With r2SCAN+U, we obtain for BaMn2O3 in Immm a 5p orbital population per Ba atom (occupied states) of 5.9, a DOS-weighted average of E − E_VBM over occupied Ba 5p states of -12.38 eV, a 3d orbital population per Mn atom (occupied states) of 5.2, a DOS-weighted average of E − E_VBM over occupied Mn 3d states of -2.81 eV, a 2p orbital population per O atom (occupied states) of 5.3 and a DOS-weighted average of E − E_VBM over occupied O 2p states of -3.35 eV.
Calculations on TmCu4Al8 intermetallic in No. 139 with DFT (r2SCAN) yield a (ρλ)_max (worst transport axis) of 17.9 ×10⁻¹⁶ Ω m².
Calculations on the thallium protactinium tin sulfide Tl2PaSn2S6 in No. 12 with r2SCAN+rVV10 yield a thallium 6s density of states at the Fermi energy per eV per thallium atom of 0.041, a thallium 6p density of states at the Fermi energy per eV per thallium atom of 0.088, a protactinium 6d density of states at the Fermi energy per eV per protactinium atom of 0.34, a protactinium 5f density of states at the Fermi energy per eV per protactinium atom of 0.77, a tin 5s density of states at the Fermi energy per eV per tin atom of 0.77 and a tin 5p density of states at the Fermi energy per eV per tin atom of 0.026.
With DFT (r2SCAN), we obtain for the palladium platinum antimonide Pd3Pt2Sb2 in No. 12 a DOS at the Fermi level of 0.40 per eV per atom.
Calculations on CuPt-ordered In2SbAs with r2SCAN+rVV10 yield a principal EFG component V_zz at the Sb site of 4.85 ×10²¹ V/m², an asymmetry parameter of the electric field gradient at Sb of 0.00, an absolute value of the nuclear quadrupole coupling constant of antimony of 63.7 MHz, a highest NQR transition frequency for Sb of 19.1 MHz, a principal EFG component V_zz at the As site of -2.95 ×10²¹ V/m² and an asymmetry parameter of the electric field gradient at As of 0.00.
With DFT (r2SCAN), we obtain for SrIn3Sn in Cmcm an interband ε_2 at 3 eV of 16 and an interband ε_2 at 5 eV of 3.5.
Calculations on LiCrMo2O8 in P-1 with r2SCAN+U yield a principal EFG component V_zz at the Li site of -0.083 ×10²¹ V/m², an asymmetry parameter of the electric field gradient at Li of 0.59, an absolute value of the nuclear quadrupole coupling constant of lithium of 0.080 MHz, a highest NQR transition frequency for Li of 0.043 MHz, a principal EFG component V_zz at the Cr site of 0.73 ×10²¹ V/m² and an asymmetry parameter of the electric field gradient at Cr of 0.73.
With r2SCAN+rVV10, we obtain for C5H10Cl2O2 in No. 9 a shortest H–O distance of 0.99 Å, a shortest C–H distance of 1.09 Å, a NN C–C separation of 1.52 Å and a shortest C–Cl distance of 1.80 Å.
Calculations on C24H24N2O8 in No. 2 with r2SCAN+rVV10 yield a conduction-band effective mass 17° off the ac-plane normal of 2.8 m₀ and an effective mass m_n* for electrons 16° away from the a axis of 3.8 m₀.
With r2SCAN+rVV10, we obtain for La4RhIrTe2 in P2/m a CIELAB lightness L* of 69, a color coordinate a* of 2, a CIELAB yellow-blue coordinate b* of -7 and a C* of 7.
With DFT (r2SCAN), we obtain for the lithium mercury gallium fluoride LiHgGaF6 in No. 163 a 5d orbital population per Hg atom (occupied states) of 9.9, a DOS-weighted average of E − E_VBM over occupied Hg 5d states of -3.22 eV, a 4s orbital population per Ga atom (occupied states) of 0.4, a DOS-weighted average of E − E_VBM over occupied Ga 4s states of -5.61 eV, a 4p orbital population per Ga atom (occupied states) of 0.5 and a DOS-weighted average of E − E_VBM over occupied Ga 4p states of -3.52 eV.
Calculations on the calcium magnesium selenide CaMg2Se3 in No. 71 with DFT (r2SCAN) yield a theoretical V(∂E_g^dir/∂V) of -4.29 eV and a bulk modulus under hydrostatic loading of 59.9 GPa.